a shorted capacitor of polar (Pca21) Hf0.5Zr0.5O2 (111) between Ir(111) electrodes, 6 cation planes thick, ordered alloy, fcc Ir strained to fit the film, abrupt single-domain model, polarization counted from cubic fluorite, polarized from bottom to top, with one O vacancy just above cation plane 4 from the bottom (by its place in the cubic fluorite), on a site that is threefold in the bulk, one per 45 Å², neutral cell by LDA on r2SCAN+rVV10 geometries (remark: not checked against measurements; includes a local reversal of the film's polarization; the defect may be spread over several sites; includes a change in the film far from the defect; includes a slide or shear of the stack) => vacancy formation energy E_f (O2 reference at 0 K, no correction) 4.02 eV